First-principles data

PBE0@PBE predicts that ZnSO₄ in F4̄3m has a calculated minimum direct band gap of 7.276 eV.

hybrid DFT (HSE06) predicts that cinnabar HgTe has a calculated minimum direct band gap of 0.990 eV. Experimentally, HgTe (zincblende, F-43m) has a band gap of 0.0 eV (298 K, zero-gap, direct).

TPSS gives cubic perovskite ZrMgO₃ a calculated minimum direct band gap of 1.183 eV.

HSE06@PBE gives ordered Hf₀.₅Zr₀.₅SnS₄ in C2/m (uniaxial [010] strain of -0.5%) a calculated minimum direct band gap of 1.218 eV.

DFT-PBEsol predicts that LiTaO3 in R-3c (+1% uniaxial strain along [0001]) has a calculated minimum direct band gap of 3.331 eV. Experiment gives unstrained LiTaO3 (R3c) a smallest direct gap of 4.9 eV (298 K).

hybrid DFT (HSE06) gives Bi₂O₂S in I4/mmm a calculated minimum direct band gap of 2.325 eV.

r2SCAN+rVV10 predicts that AlBN₂ in P6̄m2 has a calculated minimum direct band gap of 3.010 eV.

GLLB-SC predicts that ordered Hf₀.₂₅Ti₀.₇₅O₂ in C2/m has a calculated minimum direct band gap of 3.899 eV.